Computed values

Compound, Space group, Functional, Result
BiCoRuO₆, P312, HSE06 hybrid DFT, sizes of the largest moments within atomic spheres (Ru) 1.45 μB
Mn₃O₂F₄, P4₂/mnm, HSE06 hybrid DFT, sizes of the largest moments within atomic spheres (Mn) 4.27 μB